DFT results

| formula | space group | case | theory | calculated smallest direct gap [eV] |
|---|---|---|---|---|
| (100)-oriented orthorhombic zinc tin nitride surface | Pna21 | 8.8-Å-thick slab | HSE12s | 0.948 |
| Cd2SnGeAs4 | I-4 | - | HSE06 | 0.352 |
| Li2PbGeSe4 | I-42m | - | HSE06 | 2.497 |
| (010)-oriented InGa2AsSb2 surface | Imm2 | 12.9-Å-thick slab | TASK | 1.332 |
| MgCd4S2Te3 | R3m | (11-20) surface, 6.6 Å film | HSE06 | 2.465 |
| Cd2Zn3Se5 | R3m | (11-20) surface, 8.2 Å film | r2SCAN+D3(BJ)-ATM | 2.105 |
| In2PbF4 | I4/mmm | - | HISS+SOC | 2.739 |
| InGa2PSb2 | Cm | (010) surface, 8.5 Å film | HSE06 | 1.569 |